{"formula": "amorphous-phase Al₂O₃ with a clean, unfunctionalized surface", "case": "etch step Cl2(g) → Cl (on 1 Al) + Cl (on 1 O), with the surface's Al-O formed (Cl2 breaking its Cl-Cl bond), supercell cross-section 1.11 nm²", "xc": "r2SCAN+rVV10", "remark": "one patch of a glass that a learned potential made", "HOMO level of the slab before the etch step (E_vac = 0) [eV]": -7.20, "E_LUMO (slab, before reaction, vs. vacuum) [eV]": -2.90, "change in surface-normal dipole per cell at the TS vs. the pre-reaction surface (outward positive) [e Å]": -0.37}
{"formula": "cubic AlOs", "sg": "Pm-3m", "case": "vacancy-mediated sodium diffusion, substitutional on the Al site, paired with an Al vacancy, chemical potentials limited by the elemental phases or spontaneous vacancy formation, competing compounds neglected", "xc": "r2SCAN", "remark": "this method missed its lab check; a lower, disordered structure isn't counted; diffusion in real samples may be far faster", "Os-rich activation energy for diffusion via equilibrium vacancies [eV]": 5.13, "Al-rich activation energy for diffusion via equilibrium vacancies [eV]": 6.02}